Calculated properties

[DFT (LDA)] TiPtZn₂(110) slab in Fm3̄m, #225: surface energy per unit area = 1.79 J/m2
[r2SCAN+U+rVV10, without spin-orbit coupling, at 300 K] Ba₁₆HgMn₇I₄₈ in P1̄, #2: m*_DOS,e = 6.44 mₑ, m*_DOS,h = 5.14 mₑ
[r2SCAN+rVV10] ZnScGaO₄ in C2/m, #12: mean atomic volume = 11.2 Å^3/atom
[DFT-r2SCAN] YTa₃C₄ in Cmmm, #65: ΔHf = -0.64 eV per atom
[DFT-r2SCAN] CuGaTeS in Cc, #9, neutral copper vacancy: change in total cell magnetization due to one vacancy = 0.00 μB
[DFT-r2SCAN] CdZr₂Ti₂N₃ in P6₃/mmc, #194, spin-restricted: volumetric mass density = 6.76 g/cc, crystal binding energy relative to isolated atoms = 6.03 eV per atom, electronic density of states at the Fermi level N(EF) = 0.461 per eV per atom
[r2SCAN+rVV10] Ca₂LaIr(010) slab in Cmcm, #63: surface energy per unit area = 0.56 J/m2
[DFT-r2SCAN] ordered Ba₁.₅Sr₁.₅SbN in R3̄m, #166: net magnetic moment μ = 0.00 μ_B/atom
[DFT-r2SCAN] Ca₃MgO₄(110) slab in Pm3̄m, #221: surface energy per unit area = 1.06 J/m2
[DFT-r2SCAN] NbV2C in P63/mmc: surface energy weighted by Wulff facet area fractions = 2.59 J/m2, percentage area of the main crystallographic form in the equilibrium habit = 31 %, equilibrium crystal shape (ECS) flatness = 1.012, elongation of the crystal's equilibrium form = 1, Wulff crystal sphericity = 0.95, formation energy of a 5 nm nanoparticle = -0.046 eV per atom
[DFT-r2SCAN] CuAsTe(100) slab in Pnma, #62: surface energy per unit area = 0.35 J/m2
[an optimally tuned hybrid (PBE-based)] chalcopyrite magnesium silicon diphosphide in I4̄2d, #122: calculated Eg,dir − Eg,fund (OT hybrid functional) = 0.00 eV, tuned short-range Fock exchange fraction α = 25.3 %, position variance ⟨r²⟩ − ⟨r⟩² of the tuning Wannier function = 2.96 Å²
[DFT-r2SCAN] ZnBe₃Te₄ in I4̄2m, #121: electronic contribution to the dielectric constant from r2SCAN = 7.14
[DFT-r2SCAN] Cu₃SiTe₄ in I4̄2m, #121: volumetric mass density = 5.90 g/cc, formation energy ΔEcp relative to the most competing phases = -9 meV/atom, crystal binding energy relative to isolated atoms = 3.31 eV per atom, electronic density of states at the Fermi level N(EF) = 0.50 per eV per atom
[DD-r2SCANH with spin-orbit coupling] zinc-blende GaP in F-43m: offset of the lowest direct gap above the band gap computed with DD-r²SCANH = 0.67 eV
[a hydrogen-like model (on r2SCAN+rVV10's band mass)] BiSb₇Te₁₂ in C2/m, #12, nitrogen interstitial defect (remark: a hydrogen-like estimate): EA − EV = 0.00 eV